Task: estimate the hybrid DFT (HSE06) result for interstitial N in 3C-SiC [F-43m] (net spin 0 μB at charge +1 and 1 μB at charge 0) (remark: the spin is unsure; such values missed their lab check).
Answer: relaxation energy (charge +1, from the geometry of charge 0) 0.43 eV, Huang Rhys factor (charge +1, from the geometry of charge 0) 6.2, effective phonon energy (charge +1, along the +1/0 configuration coordinate) 63 meV, relaxation energy (charge 0, from the geometry of charge +1) 0.50 eV, Huang Rhys factor (charge 0, from the geometry of charge +1) 6.9 and effective phonon energy (charge 0, along the +1/0 configuration coordinate) 69 meV

Task: estimate the DD-r2SCAN result for the (Mg$_{\mathrm{Si}}$–Ti$_{\mathrm{Si}}$) defect complex in β-silicon nitride (total magnetic moment 1 μB for q = +1 and 0 μB for q = 0) (remark: from an extrapolated curve; such values missed their lab check).
Answer: relaxation energy (charge +1, from the geometry of charge 0) 0.78 eV and Huang Rhys factor (charge +1, from the geometry of charge 0) 11